DFT results

a (331)-oriented cubic AlVFe₂ surface [#225] (no spin) was studied in r2SCAN meta-GGA, where its surface energy σ equals 3.64 J m⁻².